{"formula": "alpha-alumina", "case": "Ca_Al–Cu_i center, global-minimum configuration found for each charge state", "xc": "DFT (r2SCAN)", "remark": "the supercell may bias an open shell's anisotropy; not checked against measurements", "slope of the formation energy with tensile biaxial strain in the (001) plane (charge +2, Fermi level at the valence band top) [meV/%]": -362, "slope of the formation energy with tensile strain under uniaxial stress along [100] (charge +2, Fermi level at the valence band top, minimum over orientations) [meV/%]": -141, "slope of the formation energy with tensile strain under uniaxial stress along [100] (charge +2, Fermi level at the valence band top, maximum over orientations) [meV/%]": -119}
{"formula": "β-gallium oxide", "sg": "C2/m, no. 12", "case": "Ca_Ga–Ge_Ga center, global-minimum configuration found for each charge state", "xc": "hybrid DFT (HSE06)", "remark": "the supercell may bias an open shell's anisotropy; not checked against measurements", "slope of the formation energy with tensile biaxial strain in the (001) plane (charge +1, Fermi level at the valence band top) [meV/%]": -219, "slope of the formation energy with tensile strain under uniaxial stress along [100] (charge +1, Fermi level at the valence band top) [meV/%]": -51}
{"formula": "α-quartz silica", "sg": "P3_221, no. 154", "case": "Al_Si–C_Si center, global-minimum configuration found for each charge state", "xc": "DFT (r2SCAN)", "remark": "the supercell may bias an open shell's anisotropy; not checked against measurements", "slope of the formation energy with tensile biaxial strain in the (001) plane (charge +1, Fermi level at the valence band top) [meV/%]": -8, "slope of the formation energy with tensile strain under uniaxial stress along [100] (charge +1, Fermi level at the valence band top, minimum over orientations) [meV/%]": -23, "slope of the formation energy with tensile strain under uniaxial stress along [100] (charge +1, Fermi level at the valence band top, maximum over orientations) [meV/%]": 35}